Formula, Symmetry, Case, Functional, Remark, Result
tetragonal barium titanate, -, Ca replacing Ba (Ca_Ba), DFT-HSE06, the perfect host is probably unstable at 0 K, "minimum Ca–O interatomic distance in charge state +2 2.39 Å; off-center distance of the Ca dopant, charge state +2 0.42 Å; minimum Ca–O interatomic distance in charge state 0 2.43 Å; off-center distance of the Ca dopant, charge state 0 0.41 Å"
"hydroxylated hexagonal La2O3(0001), with 10.0 OH per nm²", -, "C atom (in C6H16N2Zr; bonded to 2 H, N and C; one of 2 alike) of the adsorbed product of the step O-H* + O-Zr(NEtMe)3* → (O)2Zr(NEtMe)2* + HNEtMe (earlier: Zr(NEtMe)4 binds at O-H and loses NEtMe as HNEtMe), coverage 0.83 per nm²", r2SCAN+rVV10, "one of several forms of this termination; the surface is metastable, as it has a lower form; the product may have lower forms", length of the shortest carbon–hydrogen bond 1.10 Å; longest C–H bond length 1.11 Å; d_C-N 1.46 Å; bond distance R(C–C) 1.53 Å; z − z(top heavy atom of the adsorbate-free surface) 2.5 Å
a shorted capacitor of wurtzite ZnO (0001) between Ag(111) electrodes, -, "8 cation planes thick, fcc Ag strained to fit the film, abrupt single-domain model", r2SCAN+rVV10, "this method missed its lab check; sensitive to the k-mesh; a band edge is near the Fermi level in r2SCAN+rVV10, so carriers may spill into the film; includes any change in the interface's bonding", n-type SBH difference between polarization states (away from minus toward the electrode) 0.35 eV; effective screening length of the metal–ferroelectric interface 0.018 Å
"HO₂⁻ cleavage of the Si–N bond in Si(NH₂)F₂–N(SiH₃)₂ (Si3N4 cluster model) in aqueous solution, without O–O bond scission", -, "3 further explicit waters, etchant at 1 mol/L, an alternative to the lowest path found, associative path", PBE0-D3(BJ)/SMD//B3LYP-D4, "this method missed its lab check; rough, as a constrained structure stands in for a saddle; ωB97M-V's Si-N barriers are far below those from measured etch rates", "overall free-energy barrier ΔG‡ (25 °C, largest climb from the reactants or any earlier minimum) 49.4 kJ/mol"
the gas-phase ligand exchange SiH2I2 + BCl3 → SiHClI2 + BHCl2, -, -, r2SCAN-D4//ωB97X-D3(BJ), not checked against measurements, activation enthalpy at 298 K relative to the separated reactants on the singlet surface 82.2 kJ/mol
"diamond(111), with one H on each top C atom, after adsorbing 1.1 HCl per nm²", -, "removal of one surface atom as CCl(g), 0.88 nm² cell", RPBE//r2SCAN+rVV10, "not checked against measurements; a rebuilt layer, which a real surface needn't reach; an upper bound", "lowest removal energy found among the sites, with any ligands supplied by the surface 8.78 eV"
aluminum nitride, -, "defect pair of Si replacing Al and C replacing N (Si_Al–C_N), charge +1, Cs symmetry, atom: the defect's C, with 1 Si and 3 Al as neighbours", DFT-r2SCAN, -, highest local vibrational mode (LVM) frequency with only this atom allowed to move 784 cm-1; Einstein wavenumber along the intermediate principal axis (all other atoms fixed) 591 cm-1; single-atom vibrational frequency in the softest direction with all other atoms frozen 544 cm-1
"Ir(111), with a quarter layer of O in fcc hollows (2×2)", -, "N atom (bonded to 2 H and C, and to Ir of the surface; donating 2 H bonds to O) of intact adsorbed MeNH2, coverage 0.98 per nm²", r2SCAN ΔSCF on r2SCAN+rVV10 geometries, "its lab check passed, but had no case like this", "N 1s binding energy (referenced to the Fermi level, calibrated to one measured line) 399.84 eV"
VSi2, P6222, P on Si's site near Si on V's site, DFT-r2SCAN, -, "Δr(P, nearest ideal Si site) 0.11 Å"
HfO₂ on Al₂O₃ (both amorphous), -, O atom (bonded to 3 Al at 1.77 to 1.83 Å; 2.4 Å from the defect's centre; 3.8 Å into the amorphous Al2O3 from the interface) at an O vacancy (charge +2; 3.1 Å into the amorphous Al2O3 from the interface) in a stack, r2SCAN ΔSCF on HSE06 geometries, atoms' shifts narrowly missed their lab check; one small model of the interface; atoms move off their sites; the defect has rebonded away from its first site, O 1s binding energy shift with respect to the same atom without the defect 1.15 eV
AlClF_ads → AlF_ads + Cl_ads on aluminum-terminated Ni₂Al₃(101̄1), -, -, RPBE//rev-vdW-DF2, this method puts whole depositions too far uphill, "energy change of the surface reaction, each species adsorbed on its own -0.51 eV"
Si₃N₄ capped with SiO₂, -, N atom (bonded to 3 Si at 1.75 to 1.90 Å; 3.2 Å from the defect's centre; 3.1 Å into the amorphous Si3N4 from the interface) at an O vacancy (charge 0; 0.3 Å into the amorphous Si3N4 from the interface) in a stack, HSE06 ΔSCF, atoms' shifts narrowly missed their lab check; one small model of the interface, N 1s binding energy shift with respect to the same atom without the defect -0.01 eV